Simulation summary

Compound  Symmetry  Theory  Result
H4Mg10O18Si3  Pnnm  r2SCAN  field gradient Vzz (H) 3.65 ×10²¹ V/m²; field gradient's asymmetry (H) 0.04; quadrupole coupling size (H) 0.252 MHz; highest NQR line (H) 0.192 MHz
AuBa2Ge3In4  P-4m2  r2SCAN  field gradient Vzz (Ba) -2.85 ×10²¹ V/m²; field gradient's asymmetry (Ba) 0.53; quadrupole coupling size (Ba) 16.3 MHz; highest NQR line (Ba) 8.50 MHz
AgLa2OSc  P4/mmm  r2SCAN  mean Bader charge (La) 1.12 e; mean Bader charge (Sc) 0.91 e; mean Bader charge (Ag) -1.64 e; mean Bader charge (O) -1.51 e
CuErO8W2  P2/c  r2SCAN  distance to the next valence band 0.17 eV
AlB4W  Immm  r2SCAN  unscreened plasma energy of free electrons 5.99 eV; least unscreened plasma energy over polarisations 5.12 eV; sunlight absorbed by an opaque piece 45 %; daylight through a 10 nm film 36 %; width of hyperbolic range 0.00 eV; mean interband ε2 from 800 to 2500 nm 20
MnFe3  I4/mmm  r2SCAN  absorption of a small sphere in water (400 to 700 nm) 13 μm²/μm³; absorption of a small sphere in water (700 to 1350 nm) 3.1 μm²/μm³
As2HgO8Ti  C2/m  r2SCAN  energy above hull 0.0 meV/atom; cohesive energy 4.49 eV/atom; density 5.05 g/cm³; formation energy with spin-orbit coupling -1.682 eV/atom
PaSe4Tl2Y  P2/m  r2SCAN+rVV10  nearest neighbours (Y–Se) 2.87 Å; nearest neighbours (Pa–Se) 2.90 Å; nearest neighbours (Tl–Se) 3.27 Å
Co4Sc5Zr  P4/mmm  r2SCAN  net magnetic moment 0.00 μB/atom
Se4SiSr2  Pnma  r2SCAN+rVV10  energy above hull 40 meV/atom; cohesive energy 4.37 eV/atom; density 3.93 g/cm³
BaPd(IO3)4  P1  r2SCAN  field gradient Vzz (Ba) 11.3 ×10²¹ V/m²; field gradient's asymmetry (Ba) 0.82; quadrupole coupling size (Ba) 64.5 MHz; highest NQR line (Ba) 35.7 MHz
PSe4Y  P-1  r2SCAN+rVV10  energy above hull 0.0 meV/atom; cohesive energy 4.10 eV/atom; density 4.47 g/cm³
Ca3InMg2Pt3  Amm2  r2SCAN  states at the Fermi level 0.39 per eV per atom
BaSrCu2Ge2  P-3m1  r2SCAN  elastic constant (C11) 94.1 GPa; elastic constant (C12) 55.4 GPa; elastic constant (C13) 29.6 GPa; elastic constant (C33) 80.5 GPa; elastic constant (C44) 27.5 GPa; elastic constant (C14) 1.3 GPa
Li2CeNpSe4  P2/m  HSE06  calculated least direct gap 1.50 eV
CH5ClN6  P2_1/c  HSE06  calculated band gap 5.47 eV